First-principles data

Sc2SiS (Cmcm), Ge substituting for Si, 1 in 8 / HSE06 hybrid DFT (remark: doubtful: it includes the strain energy of another functional's geometry) / ΔE_sub: 0.05 eV
tetragonal BaLaO (No. 129), strontium replacing lanthanum (Sr(La)), 1 in every 8 substituted / SevenNet-l3i5 (machine-learned potential) / ΔE_sub: 0.48 eV
HfTiTe4 (P2/m), In substituting for Hf, 1 in 4 / r²SCAN+rVV10 / ΔE_sub: 2.58 eV
rhombohedral AgCu6 (No. 148), platinum replacing silver (Pt(Ag)), 1 in every 4 substituted / r2SCAN meta-GGA / ΔE_sub: -1.01 eV
trigonal Ga8N5P3 (No. 156), arsenic replacing nitrogen (As(N)) (site 1 of 5), 1 in every 15 substituted / r2SCAN meta-GGA / ΔE_sub: 0.40 eV
rhombohedral TaNb4VN6 (No. 146), iron replacing vanadium (Fe(V)), 1 in every 4 substituted / DFT (PBEsol) / ΔE_sub: 2.35 eV
K2Te3 (Pnma), Rb substituting for K, 1 in 24 / PET-OMAD-S (machine-learned potential) (remark: doubtful: it relaxed to a cell whose proportions differ from the given one's by over 8%) / ΔE_sub: 0.00 eV
In4NAs3 (P21), Al substituting for In (site 2 of 4), 1 in 16 / r2SCAN meta-GGA / ΔE_sub: -0.65 eV